DFT results

InGa2Al4N7 (space group R3m), Se substitutional on N (Se(N)) (site 5 of 7), 1/21 substitution; r²SCAN+D3(BJ)-ATM; substitutional energy 4.0 eV
YCo2SiP (space group I4mm), Fe substituting for Co, 1 in 10; PET-OMat-S (machine-learned potential); substitutional energy 0.1 eV
TaRuRhNi (space group Pmmm), Ag substituting for Ru, 1 in 8; GGA-PBEsol; substitutional energy 0.7 eV
L12 Pt3In (space group Pm-3m), Nb substitutional on In (Nb(In)), 1/8 substitution; r²SCAN (remark: doubtful); substitutional energy -1.9 eV
UAsTe (space group P4/nmm), Bi substituting for Te, 1 in 8; r²SCAN (remark: doubtful: it includes the strain energy of another functional's geometry); substitutional energy 1.9 eV
Li8N2Te (space group I41md), As substitutional on N (As(N)), 1/8 substitution; r²SCAN; substitutional energy -0.2 eV
Mg3Pt3Al2 (space group P63/mcm), Pb substitutional on Mg (Pb(Mg)), 1/12 substitution; GGA-PBEsol; substitutional energy 0.9 eV
α-Mg2C3, Y substitutional on Mg (Y(Mg)), 1/16 substitution; MACE-MPA-0+D3(BJ) (machine-learned potential); substitutional energy -1.3 eV
CdI2-type SiS2 (space group P-3m1), C substitutional on S (C(S)), 1/48 substitution; optB88-vdW (remark: doubtful: it includes the strain energy of another functional's geometry); substitutional energy 4.2 eV
delafossite PdCoO2, substitutional Na on the Co site, 1 in 7; r²SCAN; substitutional energy 1.6 eV
PtNi3Si2 (space group P4mm), Al substitutional on Si (Al(Si)) (next to 5 Ni and 4 Pt), 1/8 substitution; GGA-PBEsol; substitutional energy 0.1 eV
Mo3Te4 (space group R-3), Bi substitutional on Mo (Bi(Mo)), 1/12 substitution; PET-OMat-S (machine-learned potential); substitutional energy 2.5 eV
Bi2Si3O9 (space group P63/m), W substitutional on Si (W(Si)), 1/6 substitution; OFR2 (remark: doubtful: it includes the strain energy of another functional's geometry); substitutional energy 4.7 eV
In6NPAs4 (space group C2), Fe substituting for In (site 3 of 3), 1 in 24; r²SCAN+rVV10 (remark: doubtful: it includes the strain energy of another functional's geometry); substitutional energy 1.1 eV
Nb5As4 (space group I4/m), W substitutional on Nb (W(Nb)) (12-fold site), 1/15 substitution; PET-MAD-S 1.6 (machine-learned potential); substitutional energy 0.8 eV
HgZn5S4Se2 (space group P1), Cd substitutional on Zn (Cd(Zn)) (site 1 of 5), 1/10 substitution; DFT-LDA (remark: doubtful: it includes the strain energy of another functional's geometry); substitutional energy 0.5 eV
AgAl7 (space group Fm-3m), Pd substitutional on Ag (Pd(Ag)), 1/4 substitution; mBEEF (remark: doubtful: it includes the strain energy of another functional's geometry); substitutional energy -1.8 eV
Zr2Pd9Ge (space group P4/mmm), Ti substitutional on Zr (Ti(Zr)), 1/4 substitution; GGA-PBEsol; substitutional energy 0.7 eV
NiGa4Al (space group I4/mcm), Zn substitutional on Ga (Zn(Ga)), 1/16 substitution; GGA-PBEsol (remark: doubtful); substitutional energy 0.3 eV
AlB2-type ZrB2 (space group P6/mmm), Al substituting for Zr, 1 in 8; HSE; substitutional energy 3.9 eV
SrGe2 (space group R-3m), As substitutional on Ge (As(Ge)) (site 1 of 2), 1/16 substitution; HSE (remark: doubtful: it includes the strain energy of another functional's geometry); substitutional energy -0.1 eV
Pd5AgSi (space group P4/mmm), Mg substituting for Ag, 1 in 4; PET-MAD-S 1.6 (machine-learned potential); substitutional energy -1.9 eV
δ-AuSn (space group P63/mmc), Cd substitutional on Au (Cd(Au)), 1/16 substitution; HSE; substitutional energy 0.5 eV
glaserite-type K3NaMo2O8 (space group P-3m1), S substitutional on O (S(O)) (3-fold site), 1/24 substitution; r²SCAN+D3(BJ); substitutional energy 2.2 eV
Ba2CuO3 (space group Immm), Br substituting for O (next to 2 Cu), 1 in 15; HSE (remark: doubtful: the cells may differ in a second way, such as a distortion that only some of them made, so their differences needn't come from the stated change); substitutional energy 1.1 eV
Ra2ScWO6 (space group Fm-3m), Nb substitutional on W (Nb(W)), 1/4 substitution; HSE (remark: doubtful: it includes the strain energy of another functional's geometry); substitutional energy -3.1 eV
InGa2PAs2 (space group P3m1), Se substituting for P (site 2 of 2), 1 in 8; GGA-PBEsol (remark: doubtful); substitutional energy 0.0 eV
IrNiSi (space group F-43m), Sb substitutional on Si (Sb(Si)), 1/8 substitution; PET-OMat-S (machine-learned potential); substitutional energy 2.2 eV
Cu3PSe4 (space group Pmn21), Sn substituting for P, 1 in 4; HSE (remark: doubtful: it includes the strain energy of another functional's geometry); substitutional energy -0.3 eV
ordered PbSe0.625Te0.375 (space group C2/m), S substitutional on Te (S(Te)) (site 1 of 2), 1/9 substitution; DFT-LDA (remark: doubtful: it includes the strain energy of another functional's geometry); substitutional energy -0.6 eV
Pb3O4 (space group Pbam), P substitutional on O (P(O)) (3-fold site), 1/16 substitution; GGA-PBEsol; substitutional energy 4.0 eV
Ti3GaC (space group R-3m), Pb substitutional on Ga (Pb(Ga)), 1/7 substitution; PET-OMat-S (machine-learned potential); substitutional energy 1.0 eV